DFT results

Calculations on a sheet of ordered In$_{0.5}$Ga$_{0.5}$Te [P6$_{3}$mc] (2 monolayers) with r2SCAN+D3(BJ)-ATM yield a hole mass (harmonic mean over directions) of 1.395 m_e.

Calculations on ordered Cd$_{0.75}$Zn$_{0.25}$Te$_{0.75}$Se$_{0.25}$ [R3m] with PBE yield a hole mass (harmonic mean over directions) of 0.178 m_e, a shear modulus (Hill average) of 15.38 GPa, a Young's modulus (Hill average) of 40.82 GPa, a highest zone-centre vibration of the computed cell of 165.1 cm⁻¹, an energy of mixing from Cd3ZnSe4 and Cd3ZnTe4 in the P-43m structure of 10.74 meV/atom and a Poisson's ratio (Hill average) of 0.327.

With r2SCAN+D3(BJ)-ATM, we obtain for Zn$_{3}$CdMg$_{2}$O$_{6}$ [C2] a hole mass (harmonic mean over directions) of 0.780 m_e.

With PBE+D3, we obtain for AlGaInAs$_{3}$ [Imm2] (remark: doubtful: the gap is so narrow that the bands may be inverted) a hole mass (harmonic mean over directions) of 0.059 m_e.